Calculated properties

Ca3Ni2BN4 [P-4m2] was studied in DFT (r2SCAN), where its calculated band gap equals 0.00 eV. ZrCuSn [P63mc] was studied in DFT (r2SCAN), where its heat of formation equals -0.42 eV/atom. Within rev-vdW-DF2, GeBr2 [P-3m1] is found to have a heat of formation of -0.58 eV/atom. Within DFT (r2SCAN), NaFe2Al6Si3 [P6/mmm] is found to have a r2SCAN square-wire resistivity ρ (w = 8 nm, T = 300 K) of 38.9 micro-ohm cm. Within hybrid DFT (HSE06), Si7AsH7 [P1] is found to have a calculated band gap of 2.68 eV. Within DD-r2SCANH with spin-orbit coupling, BaSrNH [P3m1] is found to have a calculated band gap of 3.14 eV. Within hybrid DFT (HSE06), W2MoS6 [Cm] is found to have a calculated direct gap E_g^dir of 1.52 eV. KHgBr [P4/nmm] was studied in hybrid DFT (HSE06), where its calculated direct gap E_g^dir equals 4.32 eV and its density ρ equals 3.44 g/cm³. Ni2H3 [P-3m1] was studied in DFT (r2SCAN), where its density ρ equals 6.94 g/cm³, its energy relative to competing phases equals 44 meV per atom, its atomization energy per atom equals 3.23 eV/atom and its Fermi-level density of states equals 0.23 per eV per atom. Within DFT (r2SCAN), CuIn2 [Fm-3m] is found to have a heat of formation of -0.08 eV/atom. Within DFT (r2SCAN), Li3ZrB4H [P-6m2] is found to have a magnetic moment of 0.00 Bohr magnetons per atom. Within DFT (r2SCAN), K7SrCuSb [P3m1] is found to have a heat of formation of -0.18 eV/atom. Ba4Mg3Sn20 [R3m] was studied in DFT (r2SCAN), where its cell volume per atom equals 33.6 Å³/atom. CaRuH3 [Pm-3m] was studied in DFT (r2SCAN), where its density ρ equals 5.06 g/cm³, its energy relative to competing phases equals 144 meV per atom, its atomization energy per atom equals 3.58 eV/atom and its Fermi-level density of states equals 0.21 per eV per atom. RbSr2Ta3O10 [P4/mmm] was studied in a calculation of effective masses (r2SCAN on HSE06's structure, without spin-orbit coupling), where its energy separation between the highest and second-highest valence bands at the VBM k-point equals 0.00 eV, its minimum energy separation to the next conduction band for states near the CBM equals 0.62 eV and its minimum splitting between the top two valence bands near the VBM equals 0.00 eV. Heusler Cu2HfAl was studied in DFT (r2SCAN), where its solar absorptance of a flat surface equals 47 %, its localized surface plasmon resonance quality factor −ε_1/ε_2 at 800 nm equals 0.00, its power reflection coefficient at 800 nm equals 52 % and its visible light transmittance of a film 10 nm thick equals 32 %.